Calculated properties

| compound | symmetry | functional | result |
|---|---|---|---|
| B2 TiRu | Pm-3m | TPSS | electronic density of states near the Fermi level (within about 0.2 eV) 0.246 states/eV per atom; average electron speed at the Fermi level 7.160 10⁵ m/s |
| In6P5As | C222 | WC | cell volume per atom 26 A^3/atom |